Computed values

In experiments on unstrained TiN (Fm-3m), the resistivity is 25 μΩ cm (bulk). Within GGA-PBEsol, orthorhombic TiN (titanium(III) nitride) (Cmcm) (at the lattice parameters of MoN) is found to have an electron-phonon resistivity at 300 K of 26 uOhm cm.

SrYRu2Ge2 (P4mm) was studied in GGA-PBEsol, where its electron-phonon resistivity at 300 K equals 86 uOhm cm.